Computed values

triclinic Li2Ca4Si4O13 in P-1
functional: G₀W₀@r²SCAN
calculated least direct gap by G0W0 with spin-orbit coupling: 7.71 eV
calculated excess of the least direct gap over the band gap by G0W0 with spin-orbit coupling: 0.02 eV

tetragonal CaSi2(105) in I41/amd
functional: r²SCAN
work function: 4.05 eV

cubic RuTe2
functional: r²SCAN+rVV10
bulk modulus: 126 GPa

orthorhombic Y3ZnN in Pnma
functional: r²SCAN
volume: 21.3 Å³ per atom

monoclinic Ti30V6C36N in Cm, without spin polarization
functional: r²SCAN
formation energy: -0.89 eV per atom

trigonal ordered Cd0.125Zn0.875O(10-10) in P3m1
functional: the study of adsorption in HSE06+D4 (starting from r²SCAN's structures)
adsorption energy of H by HSE06+D4: -0.45 eV

NiAlW2O8 in P1
functional: r²SCAN+U
magnetic moment: 0.00 μB per atom

BaScO3 in Pm-3m
functional: r²SCAN
volume: 14.6 Å³ per atom

rhombohedral SmAgO2 in R-3m
functional: r²SCAN
shear modulus: 27 GPa
Young's modulus: 75 GPa

rhombohedral Sn3Te4 in R-3m
functional: r²SCAN+rVV10
density: 6.41 g/cm³
energy above competing phases: -2 meV/atom
cohesive energy: 3.13 eV/atom
states at Fermi level: 0.56 per eV per atom

rhombohedral InGeSe in R-3m
functional: r²SCAN+rVV10, for its lowest face
surface energy: 0.13 J/m²
ionisation energy of the face: 5.73 eV

orthorhombic Ba2Cd3Bi4 in Cmce
functional: r²SCAN+rVV10
mean energy of a set of vacancies: 0.92 eV

nordenskiöldine (CaSn(BO3)2)
functional: HSE
calculated least direct gap: 6.29 eV
density: 4.16 g/cm³
energy above competing phases: -13 meV/atom
experiment: density = 4.2 g/cm³ (nordenskiöldine)

Sr7In3N2 in Cmmm, (151) surface
functional: r²SCAN
surface energy: 0.68 J/m²

Al5Ge in Cmmm, interstitial F
functional: r²SCAN
volume that one added F atom takes up: 16.1 Å³
change of the cell's net moment with one F atom added: 0.00 μB

rhombohedral Mn5Ni8Sn3 in R-3m
functional: r²SCAN+rVV10
calculated band gap: 0.00 eV

monoclinic Fe5CoGa6 in P2/m
functional: r²SCAN
formation energy: -0.08 eV per atom

orthorhombic CsLa3O5 in Pnma
functional: HSE
calculated least direct gap: 5.02 eV
calculated band gap with spin-orbit coupling: 4.91 eV

cubic Ca4Sb2Te(110) in Fd-3m
functional: r²SCAN+rVV10
remark: may be polar
surface energy: 0.66 J/m²

monoclinic GaZr7Mo8O32 in C2
functional: HSE
density: 6.65 g/cm³

orthorhombic Re3Fe13 in Amm2
functional: r²SCAN
bulk modulus: 218 GPa

monoclinic K2(SH)I in P21/m
functional: G0W0 with spin-orbit coupling
calculated band gap: 6.11 eV

hexagonal AgCuGa2O4 in P-6m2
functional: r²SCAN+rVV10
density: 6.88 g/cm³
energy above competing phases: 32 meV/atom
cohesive energy: 4.61 eV/atom

tetragonal ZrVGe(001) in I4/mmm
functional: r²SCAN
surface energy: 1.86 J/m²